Calculated properties

| Formula | Space group | System | Theory | Remark | E_form [eV atom⁻¹] |
|---|---|---|---|---|---|
| Si13C | I-4m2, No. 119 | - | PET-OMat-S (machine-learned potential) | - | 0.12 |
| TlSrO6Cl | P312, No. 149 | - | MS2 | doubtful: it includes the strain energy of another functional's geometry | -0.42 |
| Pt2Ge | P63/mmc | - | RPA@r2SCAN | - | -0.21 |
| AlAuHf2 | I4/mmm, No. 139 | - | DFT (PBEsol) | - | -0.45 |
| ordered Cd0.125Zn0.875Se | P3m1, No. 156 | - | DFT (PBEsol) | - | -0.64 |
| Sn2Al6Mn | P-62m, No. 189 | - | r2SCAN+rVV10 | - | 0.06 |
| Pt2Pd3Si4 | P3m1 | - | DFT (r2SCAN) | - | -0.38 |
| InNi2 | Fd-3m, No. 227 | - | PET-OMat-S (machine-learned potential) | - | -0.04 |
| RuTa7 | I4/mmm, No. 139 | - | RPA@r2SCAN | - | -0.13 |
| AlGa6Sb3As4 | Imm2, No. 44 | - | DFT (r2SCAN) | - | -0.35 |
| Mg2Cd5Se7 | R3m, No. 160 | - | AM05 | doubtful: it includes the strain energy of another functional's geometry | -0.76 |
| SnCdO3 | R32, No. 155 | - | DFT (r2SCAN) | doubtful: it includes the strain energy of another functional's geometry | -1.62 |
| MgPd2Ag | Fm-3m | - | MACE-MPA-0 (machine-learned potential) | - | -0.43 |
| Cr2Te2ClI | Pmm2 | - | rev-vdW-DF2 | - | -0.48 |
| Ba2Pt2Pd2Sb3 | I-4m2 | - | OFR2 | - | -0.80 |
| Nb7C2N5 | Immm | Immm order with 48% unlike pairs | MACE-MPA-0 (machine-learned potential) | - | -0.83 |
| Pd6TiY | Pmm2, No. 25 | - | mBEEF | doubtful: it includes the strain energy of another functional's geometry | -0.73 |
| ordered InFeS0.5Te1.5 | P3m1, No. 156 | - | rev-vdW-DF2 | - | 0.00 |
| InCu2BSe4 | Aem2, No. 39 | - | optPBE-vdW | doubtful: it includes the strain energy of another functional's geometry | -0.21 |
| Cu4Mg4CdCa | P-1, No. 2 | - | DFT (PBEsol) | - | -0.03 |
| ordered BiIn0.5Ga0.5CO | P3m1, No. 156 | - | DFT (PBEsol) | - | 0.05 |
| TiSe5 | Cmcm, No. 63 | - | MACE-MPA-0 (machine-learned potential) | doubtful: it includes the strain energy of another functional's geometry | -0.53 |
| Mn4CuAgGa2 | Pm | - | DFT (r2SCAN) | doubtful: the run may have ended in a false, metastable or unconverged electronic or spin state | 0.28 |
| RhNaBr6 | R-3, No. 148 | - | AM05 | doubtful: it includes the strain energy of another functional's geometry | -0.67 |